MnTi₃Se₆S₂ in C2/m; r2SCAN+rVV10; shear modulus 24 GPa; Young's modulus 59 GPa
NaMoAsS in R3m; HSE06; theoretical band gap 1.49 eV
ScTi₃Sb₄ in P3̄m1; r2SCAN+rVV10; theoretical band gap 0.00 eV
BaCo₂O₄ in Cmc2₁; HSE06; theoretical least direct gap 2.83 eV